r2SCAN gives a neutral La monovacancy in tetragonal ordered LaRh₂Ge₁.₅Si₀.₅ (P-4m2) (30-atom supercell) a mean outward displacement of first-shell atoms from the defect site of -0.029 Å and a displacement d_max of the most displaced host atom of 0.092 Å.
r2SCAN predicts that tetragonal AgIr₂Mg₃(110) surface (P4/mmm) (6.7 Å thick film) has a density of states N(E) averaged over approximately EF ± 0.2 eV of 0.675 states/eV per atom.
r2SCAN+SOC gives a neutral Au monovacancy (next to 10 Au and 2 Ti) in tetragonal Au₈Ti (I4/mmm) (27-atom supercell) a density of states N(E) averaged over approximately EF ± 0.4 eV of 0.654 states/eV per atom.
PBEsol predicts that a neutral Pt vacancy (site 1 of 4) in Nb2Pt9Al (P4/mmm) (24-atom cell) has a density of states N(E) averaged over approximately EF ± 0.4 eV of 0.662 states/eV per atom.
HSE06 predicts that CoPt5Cu4 (P4/mmm) (remark: doubtful: it includes the strain energy of another functional's geometry) has an E_f of -0.25 eV per atom.
TM predicts that a neutral Ta monovacancy (site 1 of 2) in monoclinic ordered TaWS₁.₅Se₂.₅ (Pm) (24-atom supercell) has a density of states N(E) averaged over approximately EF ± 0.4 eV of 0.243 states/eV per atom.
SOGGA gives rhombohedral CuNiBa₂(11-20) surface (R3m) (4.3 Å thick film) a density of states N(E) averaged over approximately EF ± 0.2 eV of 0.970 states/eV per atom.
r2SCAN predicts that Ag substituting for Ni (site 1 of 2) in CoNi3Al4 (Pmmm) (16.7% Ag) has a unit-cell edge length a of 2.928 Å, a lattice constant b of 4.084 Å, a unit cell dimension c of 8.161 Å, an average distance from the dopant site to its 8 nearest neighbors of 2.567 Å and a lattice volume change on a per-atom basis of 5.150 %.